Computed values

| Formula | Space group | Case | Functional | Remark | Result |
|---|---|---|---|---|---|
| freestanding (112)-oriented tetragonal HfO₂ (P42/nmc) thin film with a thickness of 8 cation layers | - | indexed on a 3.6 × 3.6 × 5.2 Å cell, with 1 HCl taken up on each face per 36 Å² cell | r2SCAN+rVV10 | not checked against measurements; it may have no barrier to the lower form; only metastable | mean bond length of Cl bound to 1 cation (at the surface) 2.39 Å; mean Bader charge of Cl bound to 1 cation (at the surface) -0.65 e; mean bond length of O bound to 3 cations (at the surface) 2.08 Å; mean Bader charge of O bound to 3 cations (at the surface) -1.29 e; mean bond length of OH bound to 1 cation (at the surface) 1.90 Å; mean Bader charge of OH bound to 1 cation (at the surface) -0.60 e |
| a-In-Zn-O (cation ratio In:Zn = 1:2) | - | O atom (bonded to 3 Zn; 1.53 Å from the defect) at interstitial H (charge +1; as a hydroxyl; nearest metals Zn at 2.3 Å, Zn at 2.4 Å, In at 2.4 Å, Zn at 2.4 Å and In at 2.8 Å) | HSE06 on r2SCAN geometries | such values missed their lab check; a learned potential made the glass | quadrupole coupling C_Q of ¹⁷O 3.53 MHz |
| ZnInGaO4 | R3m | Cr on Zn's site, in the growth that favours it most, with chemical potentials relative to the elements of -1.77 eV for Cr and -0.21 eV for Zn | r2SCAN with HSE06 band edges | not checked against measurements | formation energy with Fermi level at valence band top (charge +2) -4.02 eV; formation energy with Fermi level at valence band top (charge +1) -1.76 eV; formation energy with Fermi level in mid gap -0.99 eV |
| CH₃CH₂CH₂C* on Ru(101̄5) | - | - | rev-vdW-DF2 | - | net Bader charge on the adsorbate -0.52 e; work function change on adsorption (one adsorbate per 1.35 nm²) -0.45 eV; highest harmonic wavenumber of the adsorbate 3008 cm-1 |
| bare Rh(111) | - | surface Rh atom (bonded to H and 9 Rh, and to Ge of the adsorbate; 0.1 Å above the adsorbate-free surface's top heavy atom; one of 3 alike) beside reacted GeH4 (split into GeH (on Rh) and 3 × H (on Rh)), coverage 1.01 per nm² | PBEsol ΔSCF on r2SCAN+rVV10 geometries | its lab check passed, but had no case like this; other products may be lower | core-level Rh 3d5/2 binding energy (from the Fermi level, calibrated to one measured line) 306.98 eV; core-level Rh 3d5/2 binding-energy shift (relative to the substrate's own line) -0.24 eV |
| Pt(111) (clean surface) | - | reaction Hf(NMe2)4 → C8H23HfN4* + H* (by C-H scission; Hf(NMe2)4 = tetrakis(dimethylamido)hafnium) at a full inhibitor layer of bis(dimethylamino)dimethylsilane (bound by SiMe2(NMe2)2 → SiC6H17N2* + ½ H2; 1.2 per nm²), less one molecule per cell,, 1.67 nm² cell | optB88-vdW//r2SCAN+rVV10 | not checked against measurements | transition-state energy (relative to the separated reactants) -1.76 eV; activation barrier (from the adsorbed state) 1.09 eV; shift of the transition-state energy by the inhibitor (inhibited less uninhibited surface, each at its best site) 1.15 eV; reaction energy (from the separated reactants to the adsorbed products) -2.83 eV |
| Mo | - | tungsten on a lattice site (W_Mo) | RPBE | the same calculation in PBEsol missed its lab check | isotropic principal value of the elastic dipole (positive if it expands the crystal) 0.5 eV |
| Ga on Te's site in free-standing monolayer GaTe | - | - | dielectric-dependent range-separated hybrid r2SCAN | such values missed their lab check | transition level above valence band (+1/0) 0.57 eV; transition level below conduction band (+1/0) 2.27 eV; transition level relative to the vacuum level (+1/0) -5.52 eV; transition level above valence band (0/-1) 1.35 eV; transition level below conduction band (0/-1) 1.48 eV; transition level relative to the vacuum level (0/-1) -4.74 eV |
| gas-phase reaction SiH3(NH2) → SiH3 + NH2 | - | - | r2SCAN-D4//PBE0-D3(BJ) | not checked against measurements | bond dissociation enthalpy at 298 K 399.6 kJ/mol |
| bare W(110) versus amorphous Si₃N₄ with 4.3 NH₂ and 4.3 NH per nm² | - | initial uptake of tetrakis(dimethylamido)hafnium after the inhibitor trimethoxy(phenyl)silane (100 Pa; a layer with a one-molecule gap in each cell wherever it stays), precursor at 10 Pa | transition-state theory on rev-vdW-DF2//r2SCAN+rVV10 (no better than guessing on published processes) | this method missed its lab check on sticking probabilities; first steps on ideal surfaces, not a film's selectivity; one patch of a glass that a learned potential made; the slab has a lower form; this approach missed its lab check on selectivity; uptake on W(110) may be too high | log10 of the uptake rate on W(110) over that on Si3N4 (150 °C) 3.5; log10 of the uptake rate on W(110) over that on Si3N4 (250 °C) 4.9; log10 of the uptake rate on W(110) over that on Si3N4 (350 °C) 5.8 |
| ZrAl₃ | Pm3̄m, no. 221 | interstitial aluminum (Alᵢ), Al-Al dumbbell on Al's site, oriented about ⟨001⟩ | RPBE + dilute-defect thermodynamics with r2SCAN vibrations | not checked against measurements | log10 of the equilibrium concentration per lattice site at 400 °C (stoichiometric crystal) -22.0; log10 of the equilibrium concentration per lattice site at 400 °C (0.2 at.% excess Al) -21.2; log10 of the equilibrium concentration per lattice site at 400 °C (0.2 at.% excess Zr) -22.6 |
| an adatom of Te on free-standing monolayer 2H-MoS2 | - | - | HSE06 | a charge is only barely stable | most stable charge with Fermi level in mid gap 0.00 e; highest stable charge 1 e; lowest stable charge 0.00 e |
| the first transition state in the aqueous cleavage of the Si-N bond of SiF3-N(SiH3)2 (a cluster model of silicon nitride) by H2PO4⁻ | - | 3 further explicit waters, etchant at 1 mol/L, associative path; at this point: Si-O forms | B3LYP-D4/C-PCM | - | Si-N distance (bond to the leaving group) 1.692 Å; magnitude of the imaginary frequency 80 cm-1; Si-O distance (forming bond) 2.286 Å; angle between the forming bond and the bond to the leaving group 85 degrees |
| α-quartz SiO2(0001) with 9.7 geminal silanols per nm², after adsorbing 1.4 HF per nm² | - | 1.44 nm² cell | HSE06//r2SCAN+rVV10 | - | shift of the vacuum level from the unmodified surface (against the potential deep in the slab) -0.34 eV |
| gas-phase reaction Mo(O)HBr2 → MoOBr + HBr | - | - | ωB97M-V//PBE0-D3(BJ) | not checked against measurements; the saddle lies below the separated products; the products need a change of spin | activation enthalpy at 298 K (one step) 206.1 kJ/mol; Gibbs energy of activation at 298 K and 1 bar (one step) 202 kJ/mol; Gibbs energy of activation at 500 K and 1 bar (one step) 200 kJ/mol; Gibbs energy of activation at 700 K and 1 bar (one step) 199 kJ/mol |
| rutile MgF₂ | - | lithium substitutional on magnesium (Li_Mg), in the growth that favours it most, with chemical potentials relative to the elements of -5.26 eV for Li and -9.34 eV for Mg | r2SCAN with HSE06 band edges + a polaron self-interaction correction | not checked against measurements | formation energy with Fermi level at valence band top (charge 0) 0.91 eV |
| Si-doped wurtzite Al₀.₆₇Sc₀.₃₃N with Si on 12.5% of cation sites and charge-compensating vacancies on 4.17% of cation sites | - | stress-free, one quasi-random Al24Sc16Si6N48 cell, lowest unconstrained path found for polarization reversal in 48 formula units | r2SCAN+rVV10 | not checked against measurements | switching barrier 42.3 meV per formula unit |
| amorphous Al₂O₃ with 7.2×10¹⁴ OH/cm² | - | inhibitor layer of CF3COOH (bound by CF3COOH + OH* → C2O2F3* + H2O), 1.11 nm² cell | HSE06-D3(BJ)//r2SCAN+rVV10 | r2SCAN+rVV10 missed its lab check on layers' densities and losses; one patch of a glass that a learned potential made; the slab has a lower form | reaction energy per added molecule (from 0 to 0.9 per nm²) -0.95 eV; reaction energy per added molecule (from 0.9 to 1.8 per nm²) -0.86 eV; reaction energy per added molecule (from 1.8 to 2.7 per nm²) -0.33 eV; reaction energy per added molecule (from 2.7 to 3.6 per nm²) -0.19 eV; reaction energy per added molecule (from 3.6 to 4.5 per nm²) 0.25 eV |
| monoclinic (P21/c) Hf0.5Zr0.5O2 with Si on 6.25% of the cation sites | - | clamped to the polar phase's (001) plane at +1% biaxial strain, in its own lowest orientation, one quasi-random Hf15Zr15Si2O64 cell | r2SCAN+rVV10 | - | volume per cation site 34.37 Å³; mean in-plane stress (positive if tensile) -1.4 GPa |
| electron-impact ion-pair formation from gas-phase AlBrI giving AlBr⁺ and I⁻ | - | - | CCSD(T)//ωB97X-D3(BJ) | not checked against measurements | thermochemical threshold energy at 0 K 7.64 eV |
| gas-phase reaction Cu(Me-amd) + H2O → Cu(OH) + HMe-amd | - | Me-amd: N,N'-dimethylacetamidinato | r2SCAN-D4//PBE0-D3(BJ) | not checked against measurements | reaction enthalpy at 298 K 36.4 kJ/mol |
| low-k organosilicate glass (SiCOH) with a 2:3 CH3:Si ratio (Si₂₇C₁₈O₄₅H₅₄ supercell) | - | one Ar atom, at one cell's bottleneck, centred 1.54 Å from the nearest atom of the undisturbed glass, closest contact Ar to H 2.60 Å | r2SCAN on r2SCAN+rVV10 geometries | not checked against measurements; the glass is a bond-switching model | barrier to permeation (highest point of the easiest path through the glass, relative to the free gas) 0.46 eV; barrier to diffusion (highest point of the easiest path through the glass, relative to the lowest site) 0.53 eV |
| clean Si(001)-2×1 | - | reaction SiHCl3(g) → SiHCl2* + Cl* (dissociative adsorption; the two halves go to the two atoms of one dimer) at whichever two nearby dimer atoms give the lowest path (bare Si and bare Si), 2.36 nm² cell | r2SCAN+rVV10 | not checked against measurements | adsorption energy before reaction (negative if bound) -0.40 eV; reaction energy (from the separated reactants to the product) -2.44 eV |
| atomic C adsorbed on Ir(111) | - | - | RPBE//rev-vdW-DF2 | the same calculation in rev-vdW-DF2 missed its lab check | formation energy (against CH4(g) and H2(g)) 1.74 eV |